First-principles data

With r2SCAN, we obtain for the La1 Zn5 (101̄1) surface in P6/mmm (a half-occupied layer of Zn termination above Zn and Zn and, on the other side, a half-occupied layer of Zn termination above LaZn₂) an average surface energy of 1.20 J/m2 and a mean direction-averaged surface stress (tensile positive) of 1.3 N/m.
Calculations on the In1 La2 (0001) surface in P6̄m2 (LaIn termination above La and, on the other side, La termination above LaIn) with r2SCAN yield an average surface energy of 0.83 J/m2 and a mean direction-averaged surface stress (tensile positive) of 1.4 N/m.
With r2SCAN, we obtain for the Ca2 O6 Sn1 Zr1 (0001) surface in R3 (a half-occupied layer of Sn termination above 3 O and, on the other side, a half-occupied layer of Sn termination above Ca) an average surface energy of 2.01 J/m2 and a mean direction-averaged surface stress (tensile positive) of -0.9 N/m.
With r2SCAN, we obtain for the tetragonal Sr₂MgMoO₆ (0 0 1) surface (Sr₂O₂ termination above MgMoO₄ and, on the other side, MgMoO₄ termination above Sr₂O₂) an average surface energy of 1.24 J/m2, an occupied surface-state energy referenced to the valence band top of 0.76 eV and a mean direction-averaged surface stress (tensile positive) of 1.5 N/m.
Calculations on the (100) surface of Sr2VO4 in Pna21 (ending in O over SrO, V, O, O, V, SrO, O, O, Sr, SrO, SrO, VO, O, O, VO, SrO, SrO, Sr, O and O and, on the other side, ending in O over Sr, SrO, SrO, VO, O, O, VO, SrO, SrO, Sr, O and SrO2) with r²SCAN+U (remark: The ionisation energy lies outside the usual range, so it may be wrong) yield an average surface energy of 0.90 J/m2, an occupied surface-state energy referenced to the valence band top of 0.36 eV, an offset of the empty surface band minimum below the bulk CBM of 0.21 eV and a mean direction-averaged surface stress (tensile positive) of 0.2 N/m.
Calculations on the (101) surface of Ba5InGa2 in I4/mcm (ending in In over Ba and, on the other side, ending in Ba over Ga) with r2SCAN yield an average surface energy of 0.50 J/m2 and a mean direction-averaged surface stress (tensile positive) of 0.0 N/m.
Calculations on the (-112) surface of Y11Nb3O24 in P1 (ending in O over 5 O and, on the other side, ending in O over 3 O) with r2SCAN yield an average surface energy of 0.93 J/m2, an occupied surface-state energy referenced to the valence band top of 0.50 eV and a mean direction-averaged surface stress (tensile positive) of 1.8 N/m.
With r2SCAN, we obtain for the La1 Ni1 Pd1 Si2 (1 0 3) surface in I4̄m2 (Ni termination above Si and, on the other side, Pd termination above Si) an average surface energy of 1.19 J/m2 and a mean direction-averaged surface stress (tensile positive) of 0.6 N/m.
With r2SCAN, we obtain for the Co1 Ir1 Mn2 Si2 Ti2 (1 0 0) surface in P4̄m2 (TiMnCoSi termination above TiMnIrSi and, on the other side, TiMnIrSi termination above TiMnCoSi) an average surface energy of 2.70 J/m2 and a mean direction-averaged surface stress (tensile positive) of 3.7 N/m.
With r²SCAN+rVV10, we obtain for the As12 Sn3 Sr14 (112̄0) surface in R3 (As termination above Sr) an average surface energy of 0.93 J/m2 and a mean direction-averaged surface stress (tensile positive) of 0.0 N/m.
With r2SCAN, we obtain for the Fe1 O6 Re1 Sr2 (0 0 1) surface in I4/m (FeReO₄ termination above Sr₂O₂ and, on the other side, Sr₂O₂ termination above FeReO₄) an average surface energy of 1.26 J/m2 and a mean direction-averaged surface stress (tensile positive) of 2.5 N/m.
Calculations on the N1 Ti3 (112̄1) surface in P6₃22 (N termination above 2 Ti and, on the other side, 2 Ti termination above Ti) with r2SCAN yield an average surface energy of 2.31 J/m2 and a mean direction-averaged surface stress (tensile positive) of 1.3 N/m.
With r2SCAN, we obtain for the Cu2 S1 Se3 Sn1 Zn1 (1 1̄ 0) surface in P1 (CuSnSeS termination above CuSe and, on the other side, ZnSe termination above CuSe) an average surface energy of 0.49 J/m2 and a mean direction-averaged surface stress (tensile positive) of 0.5 N/m.
With r2SCAN, we obtain for the (101) surface of Mn6Ga2C in P4/mmm (ending in half a plane of Mn over MnGa) an average surface energy of 1.77 J/m2 and a mean direction-averaged surface stress (tensile positive) of 1.2 N/m.
Calculations on the (110) surface of LaP2 in Cc (ending in half a plane of P over 2 P and, on the other side, ending in half a plane of P over P and LaP) with r2SCAN yield an average surface energy of 0.86 J/m2 and a mean direction-averaged surface stress (tensile positive) of 0.6 N/m.
Calculations on the Mo1 Sn2 (0001) surface in P6₂22 (Sn termination above 2 Mo and, on the other side, 2 Sn termination above Sn) with r2SCAN yield an average surface energy of 1.16 J/m2 and a mean direction-averaged surface stress (tensile positive) of 1.1 N/m.
Calculations on the Ag1 Cu7 (1 1 0) surface in Cmmm (Ag termination above Cu and, on the other side, Cu termination above Cu, Cu and Cu) with r2SCAN yield an average surface energy of 1.59 J/m2 and a mean direction-averaged surface stress (tensile positive) of 1.6 N/m.
With r2SCAN, we obtain for the Al1 Si1 Sr1 (0001) surface in P6̄m2 (Sr termination above AlSi and, on the other side, AlSi termination above Sr) an average surface energy of 0.90 J/m2 and a mean direction-averaged surface stress (tensile positive) of 1.1 N/m.
With r²SCAN+U, we obtain for the perovskite KNiF₃ (2 1 0) surface in Pm3̄m (KF termination above NiF₂ and, on the other side, NiF₂ termination above KF) an average surface energy of 0.93 J/m2, an occupied surface-state energy referenced to the valence band top of 0.84 eV, an offset of the empty surface band minimum below the bulk CBM of 1.76 eV and a mean direction-averaged surface stress (tensile positive) of 0.2 N/m.
With r2SCAN, we obtain for the Cu2 S2 Se2 Sn1 Zn1 (1 0 0) surface in Fmm2 (ZnSnSe₂ termination above Cu₂S₂ and, on the other side, Cu₂S₂ termination above ZnSnSe₂) an average surface energy of 0.48 J/m2 and a mean direction-averaged surface stress (tensile positive) of 0.4 N/m.
Calculations on the Ca₃Ga₂Si₃O₁₂ garnet (1 0 0) surface (a half-occupied layer of CaSi termination above 2 O) with r2SCAN yield an average surface energy of 1.69 J/m2 and a mean direction-averaged surface stress (tensile positive) of 0.2 N/m.
With r2SCAN, we obtain for the As1 S1 Sc2 (101̄1) surface in R3̄m (Sc termination above As and, on the other side, S termination above Sc) an average surface energy of 1.22 J/m2 and a mean direction-averaged surface stress (tensile positive) of 0.6 N/m.
With r2SCAN, we obtain for the (100) surface of MgTaCoIr in F-43m (ending in MgTa over CoIr and, on the other side, ending in CoIr over MgTa) an average surface energy of 2.84 J/m2 and a mean direction-averaged surface stress (tensile positive) of 2.3 N/m.
Calculations on the Bi1 Ga1 Pt2 Ti2 (1 1 2) surface in I4̄2d (a half-occupied layer of Ti termination above Ti and Pt and, on the other side, a half-occupied layer of Ti termination above GaBi) with r2SCAN yield an average surface energy of 1.59 J/m2 and a mean direction-averaged surface stress (tensile positive) of 0.0 N/m.
Calculations on the Au1 Ge1 La1 (0001) surface in P6₃mc (Au termination above Ge and, on the other side, La termination above Ge) with r2SCAN yield an average surface energy of 1.46 J/m2 and a mean direction-averaged surface stress (tensile positive) of 1.1 N/m.
Calculations on the Fe13 Ge3 (1 0 0) surface in Pm3̄m (Fe₂Ge₂ termination above 4 Fe and, on the other side, 4 Fe termination above Fe₃Ge) with r2SCAN yield an average surface energy of 1.86 J/m2 and a mean direction-averaged surface stress (tensile positive) of 2.0 N/m.
With r2SCAN, we obtain for the C1b MnAuSn (1 1 1) surface (Sn termination above Au and, on the other side, Mn termination above Au) an average surface energy of 1.00 J/m2 and a mean direction-averaged surface stress (tensile positive) of -0.8 N/m.
With r2SCAN, we obtain for the CrB-type HfNi (0 2 1) surface (a half-occupied layer of Ni termination above Ni and, on the other side, a half-occupied layer of Ni termination above Hf) an average surface energy of 2.51 J/m2 and a mean direction-averaged surface stress (tensile positive) of 1.0 N/m.
With r2SCAN, we obtain for the Al3 Ca2 Rh1 (101̄1) surface in P6₃/mmc (a half-occupied layer of Al termination above Rh and, on the other side, a half-occupied layer of Al termination above Ca) an average surface energy of 1.20 J/m2 and a mean direction-averaged surface stress (tensile positive) of 1.1 N/m.
Calculations on the tetragonal ZrAl₃ (1 0 1) surface (a half-occupied layer of Al termination above Al, Al, Al and Zr and, on the other side, a half-occupied layer of Al termination above Al and Zr) with r2SCAN yield an average surface energy of 1.80 J/m2 and a mean direction-averaged surface stress (tensile positive) of 1.1 N/m.
Calculations on the (0 0 1) face of xilingolite (Pb₃Bi₂S₆) (S termination above Pb) with r²SCAN+rVV10 yield an average surface energy of 0.33 J/m2 and a mean direction-averaged surface stress (tensile positive) of -0.3 N/m.
Calculations on the (101) surface of CuAlTeO6 in P42nm (ending in O over Al and, on the other side, ending in O over Cu, O, O and Te) with r2SCAN yield an average surface energy of 1.33 J/m2, an offset of the empty surface band minimum below the bulk CBM of 0.46 eV and a mean direction-averaged surface stress (tensile positive) of -0.8 N/m.